{"formula": "LiZn8GaSe2S8", "sg": "Pm", "case": "no spin", "xc": "r2SCAN+rVV10", "density [g cm⁻³]": 4.21, "cohesive energy of the solid [eV atom⁻¹]": 3.35}
{"formula": "MgAuGa", "sg": "Pnma", "xc": "r2SCAN meta-GGA", "density [g cm⁻³]": 8.93, "decomposition energy (negative if stable) [meV per atom]": -30, "cohesive energy of the solid [eV atom⁻¹]": 3.10, "DOS at the Fermi level [per eV per atom]": 0.30}
{"formula": "Au3GaAl8", "sg": "Pm-3m", "xc": "revTPSS", "average volume per atom [A^3/atom]": 18.1}
{"formula": "Cs6Ag3BiTa2Te12", "sg": "C2/c", "xc": "r2SCAN+rVV10", "magnetic moment per atom [μB/atom]": 0.00}